Simulation summary

At the DFT-PBEsol level, Zr on In's site in wurtzite InN (space group P63mc) (charge +1) shows a shortest Zr–N distance around Zr (×4) of 2.08 Å.